First-principles data

| compound | space group | method | unit-cell edge length a [Å] | c-axis length [Å] |
|---|---|---|---|---|
| TiTaO4 | I41md | DFT-PBE | 6.741 | 6.064 |